gaseous Ru(CO)4(PH3); PBE0-D3(BJ); Ru-C bond length (central atom to ligand): 1.926 Å; Ru-P bond length (central atom to ligand): 2.334 Å; IAO partial charge of the central Ru atom: 0.36 e; net Bader charge on the Ru center: 0.56 e
β-Ga2O3 (C2/m), K on Ga's site, on the 4i site with 6 O neighbours at a mean 2.00 Å; r2SCAN with HSE06 band edges + a polaron self-interaction correction (remark: a lower state may be missing); zero-phonon transition energy for electron capture by the q = -1 defect: 2.12 eV; structural relaxation energy after a defect of charge -1 captures an electron: 1.10 eV; mean phonon energy ħω for electron capture at q = -1: 58 meV; lower-bound estimate of the Huang–Rhys parameter S for electron trapping in charge state -1: 19.0; classical CC-diagram barrier to nonradiative electron trapping by a defect of charge -1: 0.23 eV; PL FWHM (300 K, electron capture, initial charge -1): 0.66 eV
Ti(C6H4O2)(OH)2(H2O)2 + C6H6O2 = Ti(C6H4O2)2(H2O)2 + 2 H2O (aqueous), ligand, in any protonation state: catecholate; PBE0-D3(BJ)/SMD//B3LYP-D4 with 12 explicit outer waters (remark: not checked against measurements, and ωB97M-V/SMD's mean absolute error on binding constants is 1.8 log units); decimal logarithm of the equilibrium constant K at 25 °C: 7.4
wurtzite AlN co-doped with Mg (8.33% of cation sites) and Zr (8.33% of cation sites), (0001) thin film under 0% biaxial strain, one quasirandom Al40Mg4Zr4N48 supercell, monodomain state; GGA-PBEsol (remark: not checked against measurements); e33 piezoelectric coefficient: 2.01 C/m2; e31 piezoelectric coefficient: -0.70 C/m2; e15 piezoelectric coefficient: -0.35 C/m2; e31,f: -1.54 C/m2
unmodified silver (111), ordered monolayer of the carboxylic acid C13H26O2 (R-COOH → RCOO* + ½ H2, R = dodecyl); r2SCAN+rVV10 on rev-vdW-DF2 geometries (remark: this kind of calculation missed its lab check); grafting density σ with minimum energy per molecule (σ = 3.97, 4.63 or 5.56): 5.56 molecules/nm²
titanium disilicide (#70), isolated 1.7 nm thick (001) slab, thickness of 8 atomic layers, top surface covered by an ordered layer of adsorbed hydrogen at 5.1 atoms nm⁻², lattice parameters ordered a < b < c; r²SCAN; H height above the topmost atom of the film: 1.16 Å; d_min(H_ads–Si): 1.66 Å; d_min(H_ads–Ti): 1.99 Å
gas-phase dissociative ionization e⁻ + HfCl2(NEtMe) → HfCl(NEtMe)⁺ (rearranged) + Cl + 2 e⁻; PBE0-D3(BJ)//ωB97X-D3(BJ) (remark: not checked against measurements); thermochemical threshold E_th(0 K): 11.29 eV
an isolated pair of neutral V and Pt atoms, lowest electronic state found; scalar-relativistic r2SCAN; E_HOMO at R = 1.3 Å: -3.39 eV; E_HOMO at R = 1.4 Å: -3.53 eV; E_HOMO at R = 1.5 Å: -3.66 eV; E_HOMO at R = 1.6 Å: -3.78 eV; E_HOMO at R = 1.8 Å: -3.99 eV; E_HOMO at R = 2 Å: -4.14 eV
gas-phase reaction As(NCO)3 → As(NCO)2 + NCO; a collision-limit estimate on r2SCAN-D4//PBE0-D3(BJ) (remark: not checked against measurements); log10 of an upper bound on the high-pressure rate constant in s⁻¹ at 200 °C: -15.1; log10 of an upper bound on the high-pressure rate constant in s⁻¹ at 300 °C: -9.2; log10 of an upper bound on the high-pressure rate constant in s⁻¹ at 400 °C: -5.0
amorphous indium-zinc oxide (5:1 In:Zn), O atom (bonded to 4 In at 2.19 to 2.25 Å), melt-quench model no. 2, without defects; HSE06 on r2SCAN geometries (remark: such values missed their lab check; a learned potential made the glass; the sign means little, as η is near 1); electric quadrupole coupling constant C_Q of the O-17 nucleus: -1.51 MHz
Cl⁺ fragment ion production via e⁻ + GeCl(NH2) → Ge(NH2) + Cl⁺ + 2e⁻ in the gas phase; CCSD(T)//ωB97X-D3(BJ) (remark: not checked against measurements); thermochemical threshold E_th(0 K): 17.04 eV
gas-phase EI fragmentation W(O)H2 + e⁻ → [W(O)H]⁺ + H + 2e⁻; B2GP-PLYP-D3(BJ)//ωB97X-D3(BJ) (remark: not checked against measurements); thermochemical threshold E_th(0 K): 11.04 eV